Simulation summary

PbIrNb (F-43m) by DFT-LDA → theoretical band gap 0.69 eV
Ag2ZnSiS4 (Pc), -1.5% biaxial strain in the (010) plane by r2SCAN+D3(BJ)-ATM → volume 20.3 Å³/atom